[optPBE-vdW] trigonal Ru2Al3 [P-3m1, trigonal]: lowest q = 0 optical phonon frequency ν_opt (minus sign if imaginary) = 146.3 cm⁻¹
[DFT-PBEsol] trigonal La2CF2 [P-3m1, trigonal]: lowest q = 0 optical phonon frequency ν_opt (minus sign if imaginary) = 92.63 cm⁻¹